r2SCAN predicts that the (100) surface of Zr6PdIn (I4/mmm) (8.8 Å film) has a density of states within about 0.2 eV of the Fermi level of 1.079 states/eV per atom.
r2SCAN gives the (110) facet of Na$_2$KP (#225) (7.6-Å-thick slab) a theoretical smallest direct gap of 0.483 eV.
r2SCAN+D3(BJ) predicts that Pt$_5$S$_3$Se$_5$Te$_2$ (#156) has a lattice constant a of 3.731 Å and a lattice constant c of 26.30 Å.
SevenNet-l3i5 (machine-learned potential) predicts that AlInBaTe$_4$ (#125) has a shear modulus (Hill average) of 9.21 GPa, a Young's modulus (Hill average) of 24.26 GPa, an elastic constant C11 of 31.66 GPa, an elastic constant C12 of 16.59 GPa, an elastic constant C13 of 14.41 GPa and an elastic constant C33 of 46.44 GPa.